DFT results

| Compound | Space group | Case | Theory | Result |
|---|---|---|---|---|
| In3CuP2S2 | P-4m2 | Cl substitutional on S, 1 out of 8 | r²SCAN | energy of substitution 0.70 eV |
| HfTl2Se3 | P21/m | atomically thin sheet, number of layers: 1 | r²SCAN | valence band maximum below the vacuum level 4.23 eV |
| TaSi7C8 | Cm | - | PBEsol | mean density of states in a window of roughly ±0.4 eV centred on EF 0.168 states/eV per atom |
| Ru5Zr4Y | P4/mmm | Hf substitutional on Y, 1 out of 4 | r2SCAN+D3(BJ) | energy of substitution -0.63 eV |
| Cd2P2O7 (cadmium pyrophosphate) | P-1 | neutral Li at an interstitial site, 44-atom host supercell | vdW-DF3-opt2 | computed largest Eg near the Fermi energy 2.816 eV; computed E_gap (HOMO-LUMO) 0.000 eV |
| RhAsP | P21/c | - | SCAN+rVV10 | hole effective mass mh* harmonically averaged over directions 0.253 m₀ |
| CoMoP(100) | Pnma | 11.5 Å thin film | LDA | mean density of states in a window of roughly ±0.2 eV centred on EF 0.865 states/eV per atom |
| MnSc2MgO6(11-20) | R-3 | 5.3 Å thin film | PBEsol | specific surface energy 1.28 J/m2 |
| W2S3Se | Pc | - | HLE16 | computed largest Eg near the Fermi energy 1.295 eV; computed E_gap (HOMO-LUMO) 1.295 eV |
| Pt3Zn5V | Imm2 | - | r²SCAN | mean nearest-neighbour (NN) distance of platinum for a coordination number of 12 2.718 angstrom |
| InK4Br5 | I4/m | - | r²SCAN | formation energy -1.83 eV atom⁻¹ |
| Y2CuSe | Cmcm | - | PET-OMAD-S (machine-learned potential) | lowest ω_opt(Γ) (< 0 if imaginary) 48.43 cm⁻¹ |